First-principles data

With HSEsol, we obtain for a monoclinic HgTl2Br4(110) slab in No. 12 (8.4 Å slab) an E_vac − E_CBM of 3.18 eV.

Calculations on a rhombohedral AgF2H(11-20) slab in No. 166 (7.4 Å slab) with DFT (PBEsol) yield an E_vac − E_CBM of 4.17 eV.

With hybrid DFT (HSE06), we obtain for a 2D sheet of monoclinic PtSnSe4 in No. 12 (2-layer) an E_vac − E_CBM of 4.66 eV.

With HSE06+D3, we obtain for a 2D sheet of monoclinic BiSbS3 in No. 12 (1 ML) an E_vac − E_CBM of 4.57 eV.

Calculations on a neutral S vacancy (site 1 of 3) in a sheet of Bi5SbS3Te6 (30-atom cell) with r2SCAN+D3(BJ)-ATM (remark: doubtful: the cells may differ in a second way, such as a distortion that only some of them made, so their differences needn't come from the stated change) yield an E_vac − E_CBM of 4.13 eV.

Calculations on a neutral Se vacancy (site 3 of 3) in a sheet of HfSnSSe3 (24-atom cell) with DFT (r2SCAN) (remark: doubtful) yield an E_vac − E_CBM of 5.24 eV.

Calculations on an orthorhombic MgSrSi(100) slab in No. 62 (7.7 Å slab) with DFT (PBEsol) yield an E_vac − E_CBM of 3.35 eV.

With DFT (PBEsol), we obtain for the (100) surface of Rb2MgHF3 in Immm (6.1 Å film) an E_vac − E_CBM of 0.86 eV.

With HSE03, we obtain for a 2D sheet of rhombohedral Te2As2Se in No. 166 (1 ML) an E_vac − E_CBM of 3.94 eV.

Calculations on a triclinic BaSiTe3(010) slab in No. 2 (7.7 Å slab) with PBEsol+D3(BJ) yield an E_vac − E_CBM of 3.74 eV.

With DFT (LDA), we obtain for a 2D sheet of cadmium(II) iodide (CdI2) an E_vac − E_CBM of 3.96 eV.

Calculations on a monoclinic Zn2CaRb2Se4(010) slab in No. 12 (6.2 Å slab) with BEEF-vdW yield an E_vac − E_CBM of 3.44 eV.